Computed values

rhombohedral LaAlO3 in R-3c, Sn on Al's site, charge +1, atom: Al with 6 O at 1.90 to 1.91 Å, 5.4 Å from the defect; r2SCAN ΔSCF (remark: such values missed their lab check, which had only other elements); Al 2p XPS chemical shift relative to the defect-free host 0.10 eV; initial-state component of the aluminum 2p XPS chemical shift, referenced to the defect-free host 0.09 eV; screening contribution to the Al 2p binding-energy shift with respect to the pristine crystal 0.01 eV